Simulation summary

Calculations on ordered In$_{0.5}$Al$_{0.5}$Se [C2/c, monoclinic] with GGA-PBEsol yield a lowest optical phonon frequency at Γ (imaginary shown as negative) of -33.87 cm^-1.
With LDA, we obtain for BeCd2SeTe2 [P3m1] (remark: without LO-TO splitting) an ω$_{max}$(Γ) of 483 cm^-1.